First-principles data

According to GGA-PBE, the (11-20) surface of SiC in P-6m2 (6.2 Å film) has a surface energy per unit area of 1.8 J/m2. When SiC (hexagonal, P63mc) is measured, the mean surface energy is 3 J/m². At the GGA-PBE level, the (001) hafnium silicate surface in P2₁/c (5.0 Å slab) shows a surface energy per unit area of 1.0 J/m2. According to DFT-LDA, the (100) BaFe₂S₄ surface in I4/m (3.6 Å slab) (remark: doubtful) has a surface energy per unit area of 0.5 J/m2. At the GGA-PBE level, the (0001) rh-indium oxide surface (14.5 Å slab) (remark: doubtful: it includes the strain energy of another functional's geometry) shows a surface energy per unit area of 1.1 J/m2. At the MACE-MPA-0 (machine-learned potential) level, the (111) L12 Fe₃Ga surface in Pm3̄m (6.2 Å slab) shows a surface energy per unit area of 1.7 J/m2. According to GGA-PBEsol, the (010) PbZnS₂ surface in Cm (3.8 Å slab) (remark: doubtful: the cells may differ in a second way, such as a distortion that only some of them made, so their differences needn't come from the stated change) has a surface energy per unit area of 0.1 J/m2. At the SCAN level, the (010) ordered Sn₀.₅Si₀.₅O₂ surface in Cmmm (12.8 Å slab) (remark: doubtful: it includes the strain energy of another functional's geometry) shows a surface energy per unit area of 1.4 J/m2. At the DFT-LDA level, the (100) sodium iron arsenide surface in P4/nmm (3.9 Å slab) (remark: doubtful: it includes the strain energy of another functional's geometry) shows a surface energy per unit area of 1.2 J/m2. At the optB86b-vdW level, the (001) RuNiGeSi surface in P2₁/m (19.4 Å slab) (remark: doubtful: it includes the strain energy of another functional's geometry) shows a surface energy per unit area of 1.8 J/m2. According to PET-OMat-S (machine-learned potential), the (112̄0) ordered Ta₀.₅Nb₀.₅C surface in R3̄m (4.8 Å slab) has a surface energy per unit area of 3.0 J/m2. At the DFT-LDA level, the (100) aluminum antimonide surface in Cmcm (10.9 Å slab) (remark: doubtful: it includes the strain energy of another functional's geometry) shows a surface energy per unit area of 0.6 J/m2. According to GGA-PBE, the (101̄0) α-hafnium surface (8.2 Å slab) (remark: doubtful: it includes the strain energy of another functional's geometry) has a surface energy per unit area of 1.8 J/m2.